At the PBE0 level, CuAg3Zn2Ge2Se8 (space group C2) shows a calculated band gap of 1.43 eV.
According to TASK, Bi3Te2Se2(110) surface (space group No. 12) (t_film = 8.3 Å) has an electron affinity of 3.92 eV.
According to r2SCAN, Re3As7 (space group No. 229) has a density of states within about 0.4 eV of the Fermi level of 0.464 states/eV per atom.
According to r2SCAN, the (10-11) surface of AlB2-type VB2 (space group P6/mmm) (11.7 Å film) has a density of states within about 0.2 eV of the Fermi level of 0.344 states/eV per atom.
According to r2SCAN, magnesium replacing lithium (Mg(Li)) in LiSr2CuO4 (space group No. 123) (1 out of 4) (remark: doubtful: the moment doesn't fit the electron count, so bands are partly filled on this k-mesh) has a net spin moment of the cell of 0.810 μB and a largest spin moment on one atom of 0.304 μB.
At the r2SCAN level, a neutral barium vacancy (V(Ba)) in BaTeI (space group No. 12) (30-atom supercell, elemental reference states) shows a formation energy of 5.68 eV.
According to r2SCAN, CeRh2Si2 (space group I4/mmm) has a density of states within about 0.4 eV of the Fermi level of 0.874 states/eV per atom, a spin polarisation near the Fermi level of 38.10 % and a largest spin moment on one atom of 0.740 μB. When CeRh2Si2 (I4/mmm) is measured, the ordered moment is 1.5 μB (for Ce, elastic neutron scattering).
At the r2SCAN level, Sc4IrBi2(101) surface (space group No. 140) (t_film = 12.3 Å) shows a calculated band gap of 0.00 eV.
According to MACE-MPA-0+D3(BJ) (machine-learned potential), Cu2Sb2SeSTe2 (space group No. 10) has a volume of 24.3 Å³/atom.
According to rev-vdW-DF2, Si substituting for Ga (site 3 of 8) in Ga8Se5S3 (space group P3m1) (12.5% Si) (remark: doubtful) has a net spin moment of the cell of 0.265 μB and a largest spin moment on one atom of 0.038 μB.
According to r2SCAN, TaV2Ge2 (space group No. 127) has a density of 9.613 g/cm³, a mean distance to the nearest neighbour of 2.533 Å, a lattice constant a of 6.711 Å, a lattice constant c of 3.284 Å and a mean distance from V to its 6 nearest neighbours of 2.575 Å.
At the r²SCAN+D3(BJ) level, bismuth replacing tin (Bi(Sn)) in BaHgSnS4 (space group No. 40) (1 out of 4) shows a net spin moment of the cell of 1 μB and a largest spin moment on one atom of 0.259 μB.
According to PBEsol, Cs4RuO4 (space group C2/m) has a shear modulus (Hill average) of 11.94 GPa, a Young's modulus (Hill average) of 31.07 GPa, a largest spin moment on one atom of 1.028 μB, a Poisson's ratio (Hill average) of 0.301, a longitudinal speed of sound in a polycrystal of 2.782 km/s and a transverse speed of sound in a polycrystal of 1.485 km/s.
At the SCAN+rVV10 level, SrMg4Ag2 (space group P42/mnm) (remark: doubtful: it includes the strain energy of another functional's geometry) shows a formation energy of -0.27 eV/atom.
At the r2SCAN level, a neutral Ru-on-Nb antisite in Nb2Ru2Au (space group P4/mbm) (30-atom cell) shows a density of states within about 0.4 eV of the Fermi level of 0.662 states/eV per atom.
According to r2SCAN, the neutral fluorine interstitial (F(i)) in MgNi2O4 (space group No. 63) (periodic cell with 42 atoms) (remark: doubtful: the average over energy may be far from the value at the Fermi level itself, and can even change the other way) has a spin polarisation near the Fermi level of 90.94 %.
According to PBEsol, neutral antisite platinum on the gallium sublattice (Pt(Ga)) in VPtGa (space group No. 63) (periodic cell with 24 atoms) (remark: doubtful) has a density of states within about 0.4 eV of the Fermi level of 0.795 states/eV per atom, a net spin moment of the cell of 0.000 μB and a largest spin moment on one atom of 1.300 μB.
At the PBEsol+SOC level, Fe7Co2(10-10) surface (space group No. 164) (t_film = 3.4 Å) shows a surface energy of 2.90 J/m2.
According to vdW-DF-cx, LaRuFeSi2(100) surface (space group No. 119) (t_film = 6.2 Å) has a density of states within about 0.2 eV of the Fermi level of 0.752 states/eV per atom, a spin polarisation near the Fermi level of -16.05 % and a largest spin moment on one atom of 2.052 μB.
At the PBEsol level, niobium replacing uranium (Nb(U)) in Ba2UCoO6 (space group No. 225) (1 out of 4) shows a net spin moment of the cell of 13 μB and a largest spin moment on one atom of 2.531 μB.
At the PET-OMat-S (machine-learned potential) level, the (11-20) surface of MgZnS2 (space group P3m1) (7.8 Å film) shows a surface energy of 0.42 J/m2.
At the vdW-DF2 level, a two-dimensional structure of AsP (space group No. 11) (2-layer) shows an ionization potential of 5.55 eV.
According to PBEsol, sulfur replacing bromine (S(Br)) (site 3 of 6) in RbGaBr6 (space group No. 1) (1 out of 18) has a substitution energy of 2.38 eV.
At the HISS level, ScCoFeGe2 (space group No. 119) shows a density of states within about 0.2 eV of the Fermi level of 0.309 states/eV per atom.
At the r2SCAN level, fluorine replacing oxygen (F(O)) in LiFeC2O6 (space group No. 148) (1 out of 24) (remark: not the ground state) shows a net spin moment of the cell of 19 μB and a largest spin moment on one atom of 4.099 μB.
At the mBEEF level, silicon replacing aluminum (Si(Al)) in Ni2AlO4 (space group No. 141) (1 out of 4) shows a density of states within about 0.4 eV of the Fermi level of 0.363 states/eV per atom, a spin polarisation near the Fermi level of 94.92 %, a net spin moment of the cell of 13 μB and a largest spin moment on one atom of 1.452 μB.
At the r²SCAN+rVV10 level, molybdenum replacing aluminum (Mo(Al)) in β1-Cu3Al (space group No. 225) (1 out of 8) shows a substitution energy of 2.87 eV.
According to PBEsol, Ta4NbW (space group No. 123) has a volume of 17.2 Å³/atom.
At the r2SCAN level, the neutral zinc self-interstitial (Zn(i)) in LaZnHfAs3 (space group No. 11) (24-atom supercell, elemental reference states) shows a formation energy of 0.75 eV.
According to PBEsol, platinum replacing nickel (Pt(Ni)) (site 1 of 2) in Cs4CdNi3F12 (space group No. 166) (1 out of 6) (remark: doubtful: the cell isn't fully relaxed) has a calculated widest gap near the Fermi level of 1.022 eV and a calculated gap between filled and empty levels of 1.022 eV.
According to HSE06, vanadium replacing platinum (site 1 of 2) in a sheet of TiSnPt2Se8 (1 out of 6) has a calculated widest gap near the Fermi level of 1.073 eV, a calculated gap between filled and empty levels of 1.073 eV, a net spin moment of the cell of 1 μB and a largest spin moment on one atom of 1.237 μB.
According to PET-OMAD-S (machine-learned potential), PtAu8Ag6 (space group No. 148) (remark: without LO-TO splitting) has a highest zone-center phonon of 181 cm-1.